layered hexagonal (held flat) Al0.83Sc0.17N with Y on 4.17% of the cation sites, stress-free, one quasi-random Al38Sc8Y2N48 cell by r2SCAN+rVV10 → Bader charge of Al (average) 2.51 e, Bader charge of Y (average) 1.95 e, Bader charge of Sc (average) 1.88 e, Bader charge of N (average) -2.38 e
monoclinic (P21/c) HfO2 with Al on 12.5% of the cation sites, Ti on 6.25% of the cation sites and compensating vacancies on 3.12% of the O sites, stress-free, one quasi-random Hf26Al4Ti2O62 cell by r2SCAN+rVV10 → Bader charge of Al (average) 2.59 e, Bader charge of Hf (average) 2.71 e, Bader charge of Ti (average) 2.35 e, Bader charge of O (average) -1.38 e